DFT results

PBE0@PBE run on cubic BN in F-43m, (110) face, 10.2 Å slab finished: calculated bandgap = 4.66 eV [lab value: bulk BN (cubic, F-43m): band gap = 6.4 eV]
LDA run on L12 Ni3Pt, (111) face, 10.6 Å slab finished: magnetic moment per atom = 0.58 μB per atom
PET-OMat-S (machine-learned potential) run on HgGa2Se4 in C2 finished: cell volume per atom = 27.2 A^3/atom
PBE run on wurtzite ZnS in P63mc, neutral Zn vacancy, 36-atom cell, Zn-rich finished: formation enthalpy = 4.04 eV
PBE run on tetragonal FeNi in P4/mmm, (110) face, 6.9 Å slab finished: workfunction = 4.22 eV
r2SCAN run on cubic Mn3Si in Fm-3m finished: magnetic moment per atom = 0.75 μB per atom
PBE+D3(BJ) run on Hf2N2ClBr in R3m, sheet, 2 layers finished: cleaving energy = 0.31 J m-2
r2SCAN run on Ba2TiO4 in I4/mmm finished: calculated smallest direct gap = 2.319 eV
revTPSS run on Cd2Zn3S3Se2 in R3m, (11-20) surface, 8.0 Å film finished: CBM depth below vacuum = 3.81 eV
optB88-vdW run on trigonal GaInAs2 in P3m1, (11-20) face, 6.3 Å slab finished: CBM depth below vacuum = 4.39 eV
PBEsol run on γ-ZrH in P42/mmc, neutral Zr vacancy, 32-atom cell, Zr-rich finished: formation enthalpy = 2.81 eV
LAK run on GeBiSbTe4 in R3m (remark: doubtful: it includes the strain energy of another functional's geometry) finished: ΔEf = -0.02 eV/atom
r2SCAN run on GaIn2Al3Se6, isolated sheet (remark: doubtful: it includes the strain energy of another functional's geometry) finished: ΔEf = -0.77 eV/atom
RPBE run on tetragonal In2Ni in I4/mcm, (101) face, 10.5 Å slab (remark: doubtful: it includes the strain energy of another functional's geometry) finished: surface energy γ = 0.51 J m-2
PBEsol run on In3NPAs in Imm2, (100) surface, 8.0 Å film finished: avg. NN distance rNN = 2.349 Å, slab thickness between the outermost nuclei = 6.667 Å, minimum atomic pair distance r_min = 2.128 Å
PBEsol run on CeRuPO in P4/nmm, (100) surface, 4.0 Å film finished: avg. NN distance rNN = 2.216 Å, slab thickness between the outermost nuclei = 2.500 Å, minimum atomic pair distance r_min = 2.204 Å